DFT results

According to r2SCAN+rVV10 with HSE06 band edges, the Ar(111)/V2O5(001) heterojunction has a valence offset (film less substrate) of -1.17 eV and a conduction offset (film less substrate) of 6.41 eV.
At the r2SCAN+rVV10 with HSE06 band edges level, the RbCl(100)/Y2SiO5(10-1) heterojunction shows a valence offset (film less substrate) of -0.930 eV and a conduction offset (film less substrate) of -1.20 eV.